rigid-ion Morse (force field) predicts that the ordered Mg₀.₅Zn₀.₅O (100) surface in Pmma (t_film = 14.8 Å) has a surface formation energy of 1.1 J/m^2.
r²SCAN predicts that the (100) surface of CaPbO3 in Pnma (8.9 Å film) has a surface formation energy of 1.1 J/m^2.
SevenNet-0 (machine-learned potential) gives the RbAu₃Si (11-20) surface in R3m (t_film = 13.6 Å) a surface formation energy of 0.4 J/m^2.
r²SCAN gives the Pd₂Zn₅ (100) surface in P4/mbm (t_film = 8.7 Å) a surface formation energy of 1.2 J/m^2.
HSE06 predicts that the Sc₂HfIn (110) surface in P4/mmm (t_film = 9.2 Å) (remark: doubtful: it includes the strain energy of another functional's geometry) has a surface formation energy of 1.2 J/m^2.
PET-OMAD-S (machine-learned potential) gives the (010) surface of Cu2InSeS2 in Cc (11.6 Å film) a surface formation energy of 0.5 J/m^2.
GAM gives the Rh₃Ga₂Al₂ (0001) surface in R-3m (t_film = 20.2 Å) (remark: doubtful: it includes the strain energy of another functional's geometry) a surface formation energy of 0.9 J/m^2.
HSE06 predicts that the La₂OSe₂ (100) surface in Cmc2₁ (t_film = 6.2 Å) has a surface formation energy of 0.8 J/m^2.